{"compound": "interstitial F in amorphous InGaZnO4 of low density (5.53 g/cm³)", "system": "charge -1, as a fluoride ion, with F bonded to Zn at 1.96 Å, Zn at 2.09 Å, Zn at 2.18 Å", "method": "r2SCAN", "remark": "a learned potential made the glass", "highest harmonic wavenumber of the defect's atoms, with the host held [cm-1]": 391, "Bader charge of that F [e]": -0.80}